Calculated properties

crystal, method, work of separation W_sep [J m⁻²], shortest nearest-neighbor distance across the interface [Å], interfacial dipole energy [eV]
GeO2(101) (P42/mnm) on an InPO4(010) (Cmcm) substrate, r²SCAN+rVV10, 0.868, 1.63, -1.66